Calculated properties

* V4InSiC2 (#187): r²SCAN resistivity from phonons at 300 K (in the basal plane) 25.57 μΩ cm, resistivity from phonons at 300 K (along c) 92.24 μΩ cm, electron-phonon coupling constant λ 0.332, electrons' mean free path at 300 K 5.237 nm
* ordered Ge0.75Si0.25 (#160), +1% biaxial strain in the (0001) plane: MACE-MPA-0 (machine-learned potential) volume 22.8 Å³ per atom
* hexagonal LiO (P63/mmc), +0.8% biaxial strain in the (10-10) plane: PET-MAD-S 1.6 (machine-learned potential) energy relative to the unstrained cell 0.598 meV/atom, mean in-plane stress, positive in tension 1.494 GPa
* Al5P4Sb (I-4): HISS elastic constant C33 133.8 GPa, elastic constant C44 64.31 GPa, highest zone-centre vibration of the computed cell 443.5 cm⁻¹, Poisson's ratio (Hill average) 0.258, Vickers hardness (empirical estimate) 7.589 GPa, longitudinal speed of sound in a polycrystal 7.290 km/s
* BaCuAs2 (#63): LDA calculated band gap 0.00 eV
* Zr3Ga (#223): PBEsol formation energy -0.34 eV per atom
* TiCo5 (#65): PBEsol magnetic moment 0.88 μB per atom
* ZrCuSn (#186), +1.5% biaxial strain in the (0001) plane, other dimensions held: MGGAC density of states within about 0.2 eV of the Fermi level 0.344 states/eV per atom